DFT results

When NaGdSe2 (R-3m, no. 166) is calculated with r2SCAN+rVV10, the effective mass of electrons is 0.62 m0.